## α-cristobalite SiO2(101) with a single-silanol density of 4.9 nm⁻², band of the torsion of OH bonded to Si (mixed with the Si-O stretch of OH bonded to Hf and Si; one mode per cell) at the reacting site after the step O-Hf(OMe)3* → O-HfH(OMe)2* + H2C=O (earlier: Hf(OMe)4 monomer binds at O-H and loses OMe as MeOH), 1.6 nm² cell
rev-vdW-DF2 results
remark: not checked against measurements; the product may have lower forms
IR intensity per cell with the field normal to the surface: 1.3 km/mol

## (110)-oriented silicon with hydrogen surface termination outside the reaction site, band of the Si-H stretch of SiH bonded to three Si (2 modes per cell) at the reacting site after the step Ga(CH3)3(g) → Ga(CH3)2* + CH3* (at two bonded surface atoms (bare Si and bare Si)), 1.3 nm² cell
DFT-PBEsol results
remark: not checked against measurements; the product may have lower forms
IR intensity per cell with the field normal to the surface: 17 km/mol